compound	space group	theory	density of states within about 0.4 eV of the Fermi level [states/eV per atom]	spin polarisation near the Fermi level [%]	largest spin moment on one atom [μB]
L12 Fe3Ni	Pm-3m	PBE	1.386	14.59	1.840